Calculated properties

When AcLuS3 in Cmcm is calculated with HISS, the lowest optical phonon at the zone centre (negative if imaginary) is 54.59 cm⁻¹. When Nb1 Sc2 Zn1 in #123 (under biaxial strain of -1.2% in the (100) plane) is calculated with DFT (r2SCAN), the lowest optical phonon at the zone centre (negative if imaginary) is 128.0 cm⁻¹.